Relaxed structures from a DFT study of PtCoO2 (R-3m); delafossite structure, in shear on (0001) along [01-10]

They can include metastable forms, forms that only their symmetry keeps from distorting, and reference structures, such as a clean host or a free molecule. Many lattices were held, and may come from another functional.

The crystal (PtCoO2), relaxed in r2SCAN with its shear strain held at 1.4% and its other strains free:
{"group": "C2/m", "cell": {"a": 4.887, "b": 2.825, "c": 6.132, "beta": 104.6}, "sites": [["Co", "2d", 0, 0.5, 0.5], ["O", "4i", 0.1142, 0, 0.3369], ["Pt", "2a", 0, 0, 0]]}

The crystal (PtCoO2), relaxed in r2SCAN with its shear strain held at 3.5% and its other strains free:
{"group": "C2/m", "cell": {"a": 4.882, "b": 2.827, "c": 6.099, "beta": 103.46}, "sites": [["Co", "2d", 0, 0.5, 0.5], ["O", "4i", 0.117, 0, 0.3368], ["Pt", "2a", 0, 0, 0]]}

The crystal (PtCoO2), relaxed in r2SCAN with its shear strain held at 7% and its other strains free:
{"group": "C2/m", "cell": {"a": 4.873, "b": 2.833, "c": 6.047, "beta": 101.53}, "sites": [["Co", "2d", 0, 0.5, 0.5], ["O", "4i", 0.1216, 0, 0.3365], ["Pt", "2a", 0, 0, 0]]}

The crystal (PtCoO2), relaxed in r2SCAN with its shear strain held at 10.5% and its other strains free:
{"group": "C2/m", "cell": {"a": 4.863, "b": 2.839, "c": 5.999, "beta": 99.57}, "sites": [["Co", "2d", 0, 0.5, 0.5], ["O", "4i", 0.126, 0, 0.336], ["Pt", "2a", 0, 0, 0]]}

The crystal (PtCoO2), relaxed in r2SCAN with its shear strain held at 14% and its other strains free:
{"group": "C2/m", "cell": {"a": 4.85, "b": 2.847, "c": 5.953, "beta": 97.59}, "sites": [["Co", "2d", 0, 0.5, 0.5], ["O", "4i", 0.1302, 0, 0.3354], ["Pt", "2a", 0, 0, 0]]}

The crystal (PtCoO2), relaxed in r2SCAN with its shear strain held at 17.5% and its other strains free:
{"group": "C2/m", "cell": {"a": 4.834, "b": 2.855, "c": 5.915, "beta": 95.56}, "sites": [["Co", "2d", 0, 0.5, 0.5], ["O", "4i", 0.1342, 0, 0.3346], ["Pt", "2a", 0, 0, 0]]}

The crystal (PtCoO2), relaxed in r2SCAN with its shear strain held at 21% and its other strains free:
{"group": "C2/m", "cell": {"a": 4.814, "b": 2.866, "c": 5.886, "beta": 93.49}, "sites": [["Co", "2d", 0, 0.5, 0.5], ["O", "4i", 0.1379, 0, 0.3336], ["Pt", "2a", 0, 0, 0]]}

The crystal (PtCoO2), relaxed in r2SCAN with its shear strain held at 24.5% and its other strains free:
{"group": "C2/m", "cell": {"a": 4.788, "b": 2.878, "c": 5.867, "beta": 91.39}, "sites": [["Co", "2d", 0, 0.5, 0.5], ["O", "4i", 0.1415, 0, 0.3325], ["Pt", "2a", 0, 0, 0]]}

The crystal (PtCoO2), relaxed in r2SCAN with its shear strain held at 28% and its other strains free:
{"group": "C2/m", "cell": {"a": 4.755, "b": 2.891, "c": 5.863, "beta": 90.75}, "sites": [["Co", "2d", 0, 0.5, 0.5], ["O", "4i", 0.1448, 0, 0.6687], ["Pt", "2a", 0, 0, 0]]}

The crystal (PtCoO2), relaxed in r2SCAN with its shear strain held at 31.5% and its other strains free:
{"group": "C2/m", "cell": {"a": 4.714, "b": 2.905, "c": 5.878, "beta": 92.91}, "sites": [["Co", "2d", 0, 0.5, 0.5], ["O", "4i", 0.1483, 0, 0.6699], ["Pt", "2a", 0, 0, 0]]}

The crystal (PtCoO2), relaxed in r2SCAN with its shear strain held at 35% and its other strains free:
{"group": "C2/m", "cell": {"a": 4.667, "b": 2.917, "c": 5.918, "beta": 95.05}, "sites": [["Co", "2d", 0, 0.5, 0.5], ["O", "4i", 0.1523, 0, 0.6707], ["Pt", "2a", 0, 0, 0]]}

The crystal (PtCoO2), relaxed in r2SCAN with its shear strain held at 38.5% and its other strains free:
{"group": "C2/m", "cell": {"a": 4.628, "b": 2.907, "c": 6.019, "beta": 97.08}, "sites": [["Co", "2d", 0, 0.5, 0.5], ["O", "4i", 0.1594, 0, 0.67], ["Pt", "2a", 0, 0, 0]]}

The crystal (PtCoO2), relaxed in r2SCAN with its shear strain held at 42% and its other strains free:
{"group": "C2/m", "cell": {"a": 4.633, "b": 2.817, "c": 6.359, "beta": 98.57}, "sites": [["Co", "2d", 0, 0.5, 0.5], ["O", "4i", 0.1794, 0, 0.6609], ["Pt", "2a", 0, 0, 0]]}

The crystal (PtCoO2), relaxed in r2SCAN with its shear strain held at 36.75% and its other strains free:
{"group": "C2/m", "cell": {"a": 4.646, "b": 2.915, "c": 5.959, "beta": 96.09}, "sites": [["Co", "2d", 0, 0.5, 0.5], ["O", "4i", 0.1552, 0, 0.6707], ["Pt", "2a", 0, 0, 0]]}

The crystal (PtCoO2), relaxed in PBEsol with its shear strain held at 1.4% and its other strains free:
{"group": "C2/m", "cell": {"a": 4.865, "b": 2.812, "c": 6.101, "beta": 104.61}, "sites": [["Co", "2d", 0, 0.5, 0.5], ["O", "4i", 0.1141, 0, 0.3367], ["Pt", "2a", 0, 0, 0]]}

The crystal (PtCoO2), relaxed in PBEsol with its shear strain held at 3.5% and its other strains free:
{"group": "C2/m", "cell": {"a": 4.859, "b": 2.815, "c": 6.069, "beta": 103.46}, "sites": [["Co", "2d", 0, 0.5, 0.5], ["O", "4i", 0.1167, 0, 0.3366], ["Pt", "2a", 0, 0, 0]]}

The crystal (PtCoO2), relaxed in PBEsol with its shear strain held at 7% and its other strains free:
{"group": "C2/m", "cell": {"a": 4.849, "b": 2.82, "c": 6.019, "beta": 101.53}, "sites": [["Co", "2d", 0, 0.5, 0.5], ["O", "4i", 0.1211, 0, 0.3363], ["Pt", "2a", 0, 0, 0]]}

The crystal (PtCoO2), relaxed in PBEsol with its shear strain held at 10.5% and its other strains free:
{"group": "C2/m", "cell": {"a": 4.838, "b": 2.827, "c": 5.971, "beta": 99.57}, "sites": [["Co", "2d", 0, 0.5, 0.5], ["O", "4i", 0.1252, 0, 0.3359], ["Pt", "2a", 0, 0, 0]]}

The crystal (PtCoO2), relaxed in PBEsol with its shear strain held at 14% and its other strains free:
{"group": "C2/m", "cell": {"a": 4.824, "b": 2.833, "c": 5.93, "beta": 97.57}, "sites": [["Co", "2d", 0, 0.5, 0.5], ["O", "4i", 0.1292, 0, 0.3352], ["Pt", "2a", 0, 0, 0]]}

The crystal (PtCoO2), relaxed in PBEsol with its shear strain held at 17.5% and its other strains free:
{"group": "C2/m", "cell": {"a": 4.808, "b": 2.841, "c": 5.895, "beta": 95.55}, "sites": [["Co", "2d", 0, 0.5, 0.5], ["O", "4i", 0.133, 0, 0.3344], ["Pt", "2a", 0, 0, 0]]}

The crystal (PtCoO2), relaxed in PBEsol with its shear strain held at 21% and its other strains free:
{"group": "C2/m", "cell": {"a": 4.786, "b": 2.851, "c": 5.87, "beta": 93.47}, "sites": [["Co", "2d", 0, 0.5, 0.5], ["O", "4i", 0.1364, 0, 0.3334], ["Pt", "2a", 0, 0, 0]]}

The crystal (PtCoO2), relaxed in PBEsol with its shear strain held at 24.5% and its other strains free:
{"group": "C2/m", "cell": {"a": 4.758, "b": 2.862, "c": 5.856, "beta": 91.36}, "sites": [["Co", "2d", 0, 0.5, 0.5], ["O", "4i", 0.1397, 0, 0.3322], ["Pt", "2a", 0, 0, 0]]}

The crystal (PtCoO2), relaxed in PBEsol with its shear strain held at 28% and its other strains free:
{"group": "C2/m", "cell": {"a": 4.723, "b": 2.873, "c": 5.859, "beta": 90.77}, "sites": [["Co", "2d", 0, 0.5, 0.5], ["O", "4i", 0.143, 0, 0.669], ["Pt", "2a", 0, 0, 0]]}

The crystal (PtCoO2), relaxed in PBEsol with its shear strain held at 31.5% and its other strains free:
{"group": "C2/m", "cell": {"a": 4.683, "b": 2.882, "c": 5.884, "beta": 92.91}, "sites": [["Co", "2d", 0, 0.5, 0.5], ["O", "4i", 0.1463, 0, 0.6701], ["Pt", "2a", 0, 0, 0]]}

The crystal (PtCoO2), relaxed in PBEsol with its shear strain held at 38.5% and its other strains free:
{"group": "C2/m", "cell": {"a": 4.604, "b": 2.852, "c": 6.11, "beta": 96.94}, "sites": [["Co", "2d", 0, 0.5, 0.5], ["O", "4i", 0.1607, 0, 0.6683], ["Pt", "2a", 0, 0, 0]]}

The crystal (PtCoO2), relaxed in PBEsol with its shear strain held at 36.75% and its other strains free:
{"group": "C2/m", "cell": {"a": 4.62, "b": 2.874, "c": 6.008, "beta": 96.02}, "sites": [["Co", "2d", 0, 0.5, 0.5], ["O", "4i", 0.1544, 0, 0.6702], ["Pt", "2a", 0, 0, 0]]}

The crystal (PtCoO2), relaxed in PBEsol with its shear strain held at 35% and its other strains free:
{"group": "C2/m", "cell": {"a": 4.64, "b": 2.882, "c": 5.951, "beta": 95.01}, "sites": [["Co", "2d", 0, 0.5, 0.5], ["O", "4i", 0.1509, 0, 0.6706], ["Pt", "2a", 0, 0, 0]]}

The crystal (PtCoO2), relaxed in RPBE with its shear strain held at 1.4% and its other strains free:
{"group": "C2/m", "cell": {"a": 4.988, "b": 2.883, "c": 6.21, "beta": 104.72}, "sites": [["Co", "2d", 0, 0.5, 0.5], ["O", "4i", 0.114, 0, 0.3369], ["Pt", "2a", 0, 0, 0]]}

The crystal (PtCoO2), relaxed in RPBE with its shear strain held at 3.5% and its other strains free:
{"group": "C2/m", "cell": {"a": 4.984, "b": 2.885, "c": 6.178, "beta": 103.59}, "sites": [["Co", "2d", 0, 0.5, 0.5], ["O", "4i", 0.1166, 0, 0.3368], ["Pt", "2a", 0, 0, 0]]}

The crystal (PtCoO2), relaxed in RPBE with its shear strain held at 7% and its other strains free:
{"group": "C2/m", "cell": {"a": 4.976, "b": 2.889, "c": 6.127, "beta": 101.66}, "sites": [["Co", "2d", 0, 0.5, 0.5], ["O", "4i", 0.1207, 0, 0.3365], ["Pt", "2a", 0, 0, 0]]}

The crystal (PtCoO2), relaxed in RPBE with its shear strain held at 10.5% and its other strains free:
{"group": "C2/m", "cell": {"a": 4.967, "b": 2.894, "c": 6.08, "beta": 99.71}, "sites": [["Co", "2d", 0, 0.5, 0.5], ["O", "4i", 0.1247, 0, 0.336], ["Pt", "2a", 0, 0, 0]]}

The crystal (PtCoO2), relaxed in RPBE with its shear strain held at 14% and its other strains free:
{"group": "C2/m", "cell": {"a": 4.955, "b": 2.9, "c": 6.038, "beta": 97.72}, "sites": [["Co", "2d", 0, 0.5, 0.5], ["O", "4i", 0.1285, 0, 0.3354], ["Pt", "2a", 0, 0, 0]]}

The crystal (PtCoO2), relaxed in RPBE with its shear strain held at 17.5% and its other strains free:
{"group": "C2/m", "cell": {"a": 4.94, "b": 2.907, "c": 6.004, "beta": 95.69}, "sites": [["Co", "2d", 0, 0.5, 0.5], ["O", "4i", 0.1321, 0, 0.3346], ["Pt", "2a", 0, 0, 0]]}

The crystal (PtCoO2), relaxed in RPBE with its shear strain held at 21% and its other strains free:
{"group": "C2/m", "cell": {"a": 4.92, "b": 2.915, "c": 5.98, "beta": 93.63}, "sites": [["Co", "2d", 0, 0.5, 0.5], ["O", "4i", 0.1354, 0, 0.3336], ["Pt", "2a", 0, 0, 0]]}

The crystal (PtCoO2), relaxed in RPBE with its shear strain held at 24.5% and its other strains free:
{"group": "C2/m", "cell": {"a": 4.894, "b": 2.924, "c": 5.968, "beta": 91.53}, "sites": [["Co", "2d", 0, 0.5, 0.5], ["O", "4i", 0.1386, 0, 0.3325], ["Pt", "2a", 0, 0, 0]]}

The crystal (PtCoO2), relaxed in RPBE with its shear strain held at 28% and its other strains free:
{"group": "C2/m", "cell": {"a": 4.861, "b": 2.933, "c": 5.974, "beta": 90.59}, "sites": [["Co", "2d", 0, 0.5, 0.5], ["O", "4i", 0.1418, 0, 0.6686], ["Pt", "2a", 0, 0, 0]]}

The crystal (PtCoO2), relaxed in RPBE with its shear strain held at 31.5% and its other strains free:
{"group": "C2/m", "cell": {"a": 4.821, "b": 2.94, "c": 6.003, "beta": 92.72}, "sites": [["Co", "2d", 0, 0.5, 0.5], ["O", "4i", 0.1453, 0, 0.6696], ["Pt", "2a", 0, 0, 0]]}

The crystal (PtCoO2), relaxed in RPBE with its shear strain held at 38.5% and its other strains free:
{"group": "C2/m", "cell": {"a": 4.745, "b": 2.834, "c": 6.628, "beta": 96.33}, "sites": [["Co", "2d", 0, 0.5, 0.5], ["O", "4i", 0.1746, 0, 0.6544], ["Pt", "2a", 0, 0, 0]]}

The crystal (PtCoO2), relaxed in RPBE with its shear strain held at 36.75% and its other strains free:
{"group": "C2/m", "cell": {"a": 4.749, "b": 2.919, "c": 6.184, "beta": 95.8}, "sites": [["Co", "2d", 0, 0.5, 0.5], ["O", "4i", 0.1561, 0, 0.6674], ["Pt", "2a", 0, 0, 0]]}

The crystal (PtCoO2), relaxed in RPBE with its shear strain held at 35.88% and its other strains free:
{"group": "C2/m", "cell": {"a": 4.761, "b": 2.931, "c": 6.124, "beta": 95.32}, "sites": [["Co", "2d", 0, 0.5, 0.5], ["O", "4i", 0.1528, 0, 0.6688], ["Pt", "2a", 0, 0, 0]]}

The crystal (PtCoO2), relaxed in RPBE with its shear strain held at 35% and its other strains free:
{"group": "C2/m", "cell": {"a": 4.774, "b": 2.936, "c": 6.087, "beta": 94.82}, "sites": [["Co", "2d", 0, 0.5, 0.5], ["O", "4i", 0.1507, 0, 0.6693], ["Pt", "2a", 0, 0, 0]]}
